Calculated properties

ScNi$_2$BiO$_6$ (R3, rhombohedral), calculated at 600 K by r2SCAN+U => phononic part of the thermal conductivity 4.9 W m⁻¹ K⁻¹, κ$_L$ (isotopically pure) 4.9 W m⁻¹ K⁻¹, lattice thermal conductivity at a grain size of 100 nm 3.1 W m⁻¹ K⁻¹, thermal diffusivity α (lattice only) 1.4 mm²/s, volumetric heat capacity at constant volume 3.41 MJ/(m³ K), heat-capacity-weighted anharmonic linewidth (% of frequency) 3.3
SnBi$_2$CaO$_8$ (Cmmm, orthorhombic), calculated at 300 K by r²SCAN => phononic part of the thermal conductivity 12 W m⁻¹ K⁻¹, κ$_L$ (isotopically pure) 12 W m⁻¹ K⁻¹, lattice thermal conductivity at a grain size of 100 nm 7.0 W m⁻¹ K⁻¹, thermal diffusivity α (lattice only) 4.9 mm²/s, volumetric heat capacity at constant volume 2.41 MJ/(m³ K), heat-capacity-weighted anharmonic linewidth (% of frequency) 1.6
Gd3CdAlS7 (P63), at 600 K by r²SCAN => κ$_{ph}$ ∥ a 0.76 W m⁻¹ K⁻¹, b-axis lattice thermal conductivity 0.76 W m⁻¹ K⁻¹, lattice part of the thermal conductivity along c 1.0 W m⁻¹ K⁻¹
MgCaSe$_2$ (R$\bar{3}$m, rhombohedral), calculated at 600 K by r²SCAN => phononic part of the thermal conductivity 2.7 W m⁻¹ K⁻¹, κ$_L$ (isotopically pure) 2.7 W m⁻¹ K⁻¹, lattice thermal conductivity at a grain size of 100 nm 2.3 W m⁻¹ K⁻¹, thermal diffusivity α (lattice only) 1.5 mm²/s, volumetric heat capacity at constant volume 1.76 MJ/(m³ K), heat-capacity-weighted anharmonic linewidth (% of frequency) 5.9